First-principles data

| compound | symmetry | case | functional | remark | minimum Li–O interatomic distance in charge state +3 [angstrom] | magnitude of the Li displacement from its lattice site for defect charge +3 [angstrom] | minimum Li–O interatomic distance in charge state +2 [angstrom] | magnitude of the Li displacement from its lattice site for defect charge +2 [angstrom] | minimum Li–O interatomic distance in charge state 0 [angstrom] | magnitude of the Li displacement from its lattice site for defect charge 0 [angstrom] |
|---|---|---|---|---|---|---|---|---|---|---|
| quartz (silica) | P3221 | Li substituting for Si (Li_Si) | r²SCAN | this charge state isn't settled | 1.97 | 2.38 | 1.83 | 2.15 | 1.83 | 1.52 |